| Compound | Symmetry | Functional | Remark | Total magnetic moment per atom [μB per atom] |
|---|---|---|---|---|
| Ba8ZrNb19O36 | P4/mmm | r2SCAN | - | 0.00 |
| RaVS3 | Cmc21 | r2SCAN | the magnetic order is undecided | 0.20 |
| PaTaO5 | C2/c | r2SCAN | - | 0.00 |
| Ag2CuSbTe4 | I-42m | r2SCAN+rVV10 | - | 0.00 |
| Pd5CuBi2 | Pmma | r2SCAN | - | 0.00 |
| La2MgSnO6 | P21/c | PBE0 | - | 0.00 |
| Pt5B2 | C2/c | r2SCAN | - | 0.00 |
| MgCr2Se4 | Fd-3m | r2SCAN | - | 0.86 |
| AcMg4Tl2 | P42/mnm | r2SCAN | - | 0.00 |
| Ti2TaSi2 | P4/mbm | r2SCAN | - | 0.00 |
| Nd6RuO12 | R-3 | r2SCAN | 4f moments left out; the magnetic order is undecided | 0.11 |
| orthorhombic LaYO3 | Pnma | r2SCAN | - | 0.00 |
| ZrNbGa | P63/mmc | r2SCAN | - | 0.00 |
| La6ZnSi2 | P-62m | revTPSS | - | 0.00 |
| ZnSb4O9 | P2/c | HSE06 | - | 0.00 |
| LiCoSbO4 | Imma | r2SCAN | - | 0.00 |